The band of the bend of OH bonded to Si (mixed with the motion of the slab's own bonds; Si-O stretch of OH bonded to Si; 8 modes per cell) on α-cristobalite SiO$_{2}$(101) with a single-silanol density of 4.9 nm⁻² (supercell cross-section 1.6 nm²) was studied in r2SCAN+rVV10, where its portion of the band attributable to the stated motion equals 57 %.